DFT results

SnSi5C6 [R3, #146], -0.8% isotropic strain within the (0001) plane / GFN1-xTB (tight binding) / m_h* (harmonic average over directions): 1.030 m0 / strain energy E_s: 2.143 meV per atom / ⟨σ_∥⟩ (tension positive): -3.768 GPa